Sr2CeO4 (distrontium cerate) (space group Pbam), Na at the Sr position, 1 in 8
functional: DD-r2SCANH
calculated widest gap near the Fermi level: 3.809 eV
net spin moment of the cell: 1 μB
largest spin moment on one atom: 0.205 μB

HgGa2S2Se2 (space group C2), As substituting for Se, 10% As
functional: DSH
calculated widest gap near the Fermi level: 1.808 eV
calculated gap between filled and empty levels: 1.808 eV
net spin moment of the cell: 1 μB
largest spin moment on one atom: 0.400 μB

Ba2CrNbO6 (space group Fm-3m), neutral O-site vacancy, 40-atom cell
functional: HSE
remark: not the ground state; doubtful
calculated widest gap near the Fermi level: 0.777 eV

Bi2Si3O9 (space group P63/m)
functional: CAM-B3LYP
calculated widest gap near the Fermi level: 8.051 eV
calculated gap between filled and empty levels: 8.051 eV